When monoclinic (P21/c) Hf0.5Zr0.5O2 with Al on 6.25% of the cation sites and P on 6.25% of the cation sites (stress-free, one quasi-random Hf14Zr14Al2P2O64 cell) is calculated with DFT (LDA) (remark: not checked against measurements; a more distorted form of the stress-free monoclinic phase is lower), the smallest pseudocubic lattice constant is 5.091 Å, the intermediate-length cell edge in the pseudocubic setting is 5.101 Å and the longest pseudocubic lattice parameter is 5.263 Å.